Calculated properties

## HfZn [Pm-3m]
DFT-r2SCAN results
elastic constant C11: 161 GPa
elastic constant C12: 108 GPa
elastic constant C44: 89.1 GPa

## orthorhombic RhY2B10 [Pbam, No. 55]
DFT-r2SCAN results
elastic constant C11: 350 GPa
elastic constant C12: 183 GPa
elastic constant C13: 59.2 GPa
elastic constant C22: 353 GPa
elastic constant C23: 53.9 GPa
elastic constant C33: 461 GPa

## monoclinic W2Sr3O9 [C2/c, No. 15]
DFT-r2SCAN results
elastic constant C44: 56.7 GPa
elastic constant C55: 54.4 GPa
elastic constant C66: 70.4 GPa
elastic constant C15: -13.2 GPa
elastic constant C25: 5.9 GPa
elastic constant C35: 2.4 GPa

## monoclinic Cu2B2Se3S [C2, No. 5]
DFT-r2SCAN results
elastic constant C11: 177 GPa
elastic constant C12: 78.2 GPa
elastic constant C13: 54.4 GPa
elastic constant C22: 161 GPa
elastic constant C23: 75.7 GPa
elastic constant C33: 174 GPa

## GaAlS3 [Cc]
DFT-r2SCAN results
elastic constant C46: -2.3 GPa

## Heusler InAg2Tm
DFT-r2SCAN results
elastic constant C11: 105 GPa
elastic constant C12: 83.4 GPa
elastic constant C44: 51.9 GPa

## hexagonal GaCr4C2P [P-6m2, No. 187]
DFT-r2SCAN results
elastic constant C11: 226 GPa
elastic constant C12: 102 GPa
elastic constant C13: 78.5 GPa
elastic constant C33: 284 GPa
elastic constant C44: 114 GPa

## triclinic MoV2Ti6 [P-1, No. 2]
DFT-r2SCAN results
elastic constant C11: 195 GPa
elastic constant C12: 79.6 GPa
elastic constant C13: 72.4 GPa
elastic constant C22: 196 GPa
elastic constant C23: 102 GPa
elastic constant C33: 179 GPa

## NaAsS2 [P21/c]
DFT-r2SCAN results
elastic constant C11: 35.0 GPa
elastic constant C12: 8.8 GPa
elastic constant C13: 10.1 GPa
elastic constant C22: 37.2 GPa
elastic constant C23: 7.0 GPa
elastic constant C33: 64.5 GPa

## triclinic C7H5NO5 [P-1, No. 2]
r2SCAN+rVV10 results
elastic constant C45: -1.3 GPa
elastic constant C46: -6.4 GPa
elastic constant C56: -0.9 GPa

## monoclinic GaPd4Sc [C2/m, No. 12]
DFT-r2SCAN results
elastic constant C46: -0.8 GPa

## monoclinic La4GeAsS2 [P2/m, No. 10]
r2SCAN+rVV10 results
elastic constant C46: 20.0 GPa

## monoclinic Sn2AlCa2 [C2/m, No. 12]
DFT-r2SCAN results
elastic constant C46: -10.1 GPa

## rhombohedral AlCu6 [R-3, No. 148]
DFT-r2SCAN results
elastic constant C11: 261 GPa
elastic constant C12: 117 GPa
elastic constant C13: 80.9 GPa
elastic constant C33: 284 GPa
elastic constant C44: 38.5 GPa
elastic constant C14: 29.2 GPa

## Y2NiIrIn4 [Amm2]
DFT-r2SCAN results
elastic constant C11: 124 GPa
elastic constant C12: 95.2 GPa
elastic constant C13: 68.7 GPa
elastic constant C22: 145 GPa
elastic constant C23: 69.6 GPa
elastic constant C33: 139 GPa

## Y2ScHf3N6 [C2/m]
DFT-r2SCAN results
elastic constant C11: 465 GPa
elastic constant C12: 103 GPa
elastic constant C13: 108 GPa
elastic constant C22: 450 GPa
elastic constant C23: 133 GPa
elastic constant C33: 445 GPa

## Sr3MgIn2 [P4/mmm]
DFT-r2SCAN results
elastic constant C11: 38.3 GPa
elastic constant C12: 21.5 GPa
elastic constant C13: 21.9 GPa
elastic constant C33: 35.8 GPa
elastic constant C44: 28.7 GPa
elastic constant C66: 26.7 GPa

## Cr2HfS4 [C2/m]
DFT-r2SCAN results
elastic constant C11: 135 GPa
elastic constant C12: 52.6 GPa
elastic constant C13: 50.9 GPa
elastic constant C22: 133 GPa
elastic constant C23: 30.7 GPa
elastic constant C33: 138 GPa

## monoclinic NbNdO4
DFT-r2SCAN results
elastic constant C46: 6.5 GPa

## monoclinic Ta3Zr2Ge4 [P21/c, No. 14]
DFT-r2SCAN results
elastic constant C44: 92.4 GPa
elastic constant C55: 88.5 GPa
elastic constant C66: 117 GPa
elastic constant C15: 9.8 GPa
elastic constant C25: -0.7 GPa
elastic constant C35: 4.5 GPa

## hexagonal PtMgLa [P-62m, No. 189]
DFT-r2SCAN results
elastic constant C11: 99.4 GPa
elastic constant C12: 54.7 GPa
elastic constant C13: 66.3 GPa
elastic constant C33: 111 GPa
elastic constant C44: 32.8 GPa

## monoclinic Bi2SnMg8 [C2/m, No. 12]
DFT-r2SCAN results
elastic constant C44: 18.6 GPa
elastic constant C55: 17.0 GPa
elastic constant C66: 17.7 GPa
elastic constant C15: 7.8 GPa
elastic constant C25: -7.2 GPa
elastic constant C35: -5.6 GPa

## monoclinic RbC4O2N2H3S [C2/m, No. 12]
DFT-r2SCAN results
elastic constant C46: -4.8 GPa

## tetragonal SnCoCa [P4/nmm, No. 129]
r2SCAN+rVV10 results
elastic constant C11: 125 GPa
elastic constant C12: 15.0 GPa
elastic constant C13: 29.0 GPa
elastic constant C33: 100 GPa
elastic constant C44: 22.9 GPa
elastic constant C66: 37.0 GPa

## tetragonal Ga4InAu3Sr2 [P-4m2, No. 115]
DFT-r2SCAN results
elastic constant C11: 114 GPa
elastic constant C12: 34.3 GPa
elastic constant C13: 61.4 GPa
elastic constant C33: 106 GPa
elastic constant C44: 33.0 GPa
elastic constant C66: 21.6 GPa

## triclinic C16H28N6O18P4Zn2 [P-1, No. 2]
r2SCAN+rVV10 results
elastic constant C44: 18.3 GPa
elastic constant C55: 7.7 GPa
elastic constant C66: 15.9 GPa
elastic constant C14: 0.3 GPa
elastic constant C15: 0.9 GPa
elastic constant C16: -5.7 GPa

## monoclinic PtCuBa3O6 [C2/c, No. 15]
DFT-r2SCAN results
elastic constant C46: -5.8 GPa

## rhombohedral InAuS2 [R-3m, No. 166]
DFT-r2SCAN results
elastic constant C11: 81.1 GPa
elastic constant C12: 36.7 GPa
elastic constant C13: 54.9 GPa
elastic constant C33: 251 GPa
elastic constant C44: 5.4 GPa
elastic constant C14: 6.3 GPa

## MnO2 [I4/m]
r2SCAN+U results
elastic constant C16: -17.7 GPa

## tetragonal AgSrO2 [P4/mmm, No. 123]
DFT-r2SCAN results
elastic constant C11: 277 GPa
elastic constant C12: 114 GPa
elastic constant C13: 28.5 GPa
elastic constant C33: 141 GPa
elastic constant C44: 27.3 GPa
elastic constant C66: 77.0 GPa

## monoclinic MoV3S8 [Cm, No. 8]
r2SCAN+rVV10 results
elastic constant C44: 70.4 GPa
elastic constant C55: 14.9 GPa
elastic constant C66: 13.5 GPa
elastic constant C15: 0.6 GPa
elastic constant C25: -0.1 GPa
elastic constant C35: -14.9 GPa

## monoclinic K2HAsO4·6H2O [Cc, No. 9]
DFT-r2SCAN results
elastic constant C46: 1.4 GPa